DFT results

[r2SCAN meta-GGA] tetragonal C5Hf4Ta (No. 87), V_C^{0} (next to 4 Hf and 2 Ta), 30-atom host supercell: mean density of states in a window of roughly ±0.4 eV centred on EF = 0.172 states/eV per atom
[DFT (PBE)] tetragonal Al3CuIr2Ru2 (No. 119): mean density of states in a window of roughly ±0.4 eV centred on EF = 0.728 states/eV per atom
[optB88-vdW] rhombohedral Al4C5HfZr (No. 160), V_Al^{0} (site 1 of 4), 33-atom host supercell (remark: doubtful): mean density of states in a window of roughly ±0.4 eV centred on EF = 0.286 states/eV per atom
[TPSS] hexagonal N3NbTa2 (No. 189): mean density of states in a window of roughly ±0.4 eV centred on EF = 0.112 states/eV per atom
[DFT (PBE)] hexagonal CrN3Sr3 (No. 176): mean density of states in a window of roughly ±0.4 eV centred on EF = 0.272 states/eV per atom
[DFT (PBE)] hexagonal Ru3SiV2Zr3 (No. 174): mean density of states in a window of roughly ±0.4 eV centred on EF = 0.943 states/eV per atom
[DFT (PBE)] Cu4SnN4 (P-43m), S substituting for N, 1 in 16: mean density of states in a window of roughly ±0.4 eV centred on EF = 0.725 states/eV per atom
[PW91] orthorhombic IrO4Ti (No. 65), V_O^{0} (next to 1 Ir and 2 Ti), 24-atom host supercell: mean density of states in a window of roughly ±0.4 eV centred on EF = 0.409 states/eV per atom
[DFT (PBEsol)] trigonal CGeSi2 (No. 156): mean density of states in a window of roughly ±0.4 eV centred on EF = 0.219 states/eV per atom
[DFT (PBEsol)] monoclinic HfN4TiZr2 (No. 10), S_N (next to 2 Hf, 1 Ti and 3 Zr), 1/16 substitution: mean density of states in a window of roughly ±0.4 eV centred on EF = 0.358 states/eV per atom
[DFT (PBE)] rhombohedral C2MoTi (No. 166), Mo_Ti^{0}, 28-atom host supercell: mean density of states in a window of roughly ±0.4 eV centred on EF = 0.379 states/eV per atom
[PBE+D3(BJ)] cubic Li3Pb (No. 225), V_Li^{0} (next to 8 Li), 32-atom host supercell: mean density of states in a window of roughly ±0.4 eV centred on EF = 0.346 states/eV per atom
[PBE+D3] orthorhombic ordered In0.25Al0.125Ga0.625 (No. 69): mean density of states in a window of roughly ±0.4 eV centred on EF = 0.418 states/eV per atom
[DFT (PBEsol)] cubic Ag3AsO4 (silver(I) arsenate) (No. 218) (remark: doubtful): mean density of states in a window of roughly ±0.4 eV centred on EF = 0.110 states/eV per atom
[DFT-LDA] hexagonal N3Ta2V (No. 174), Hf_Ta (6-fold site), with 16.7% hafnium: mean density of states in a window of roughly ±0.4 eV centred on EF = 0.174 states/eV per atom
[DFT (PBEsol)] monoclinic ordered Ti0.6Zr0.4N (No. 12) (remark: doubtful: the k-mesh, or the interpolation on it, may be too coarse): mean density of states in a window of roughly ±0.4 eV centred on EF = 0.402 states/eV per atom
[r2SCAN meta-GGA] Si5C3 (P1): mean density of states in a window of roughly ±0.4 eV centred on EF = 0.098 states/eV per atom
[DFT-LDA] MnGa2S4 (manganese thiogallate), 2D sheet: mean density of states in a window of roughly ±0.4 eV centred on EF = 0.301 states/eV per atom, spin polarisation near the Fermi level = 18.11 %, max. atomic spin moment ms = 4.347 μ_B
[DFT (PBEsol)] cubic Se (selenium) (No. 221), S_Se, 1/64 substitution: mean density of states in a window of roughly ±0.4 eV centred on EF = 0.495 states/eV per atom
[AM05] hexagonal MoN2Ti (No. 174) (remark: doubtful): mean density of states in a window of roughly ±0.4 eV centred on EF = 0.229 states/eV per atom
[r2SCAN meta-GGA] cubic CdGe2HgV12 (No. 202) (remark: doubtful): mean density of states in a window of roughly ±0.4 eV centred on EF = 1.308 states/eV per atom
[DFT-LDA] rhombohedral C2N3Zr5 (No. 166), S_C, 1/8 substitution: mean density of states in a window of roughly ±0.4 eV centred on EF = 0.291 states/eV per atom
[DFT (PBE)] monoclinic ordered Sn0.25Ge0.375Si0.375 (No. 6), Sn_Si^{0} (next to 1 Ge and 3 Sn), 32-atom host supercell: mean density of states in a window of roughly ±0.4 eV centred on EF = 0.121 states/eV per atom
[WC] Ru3Pt (Imm2): mean density of states in a window of roughly ±0.4 eV centred on EF = 1.113 states/eV per atom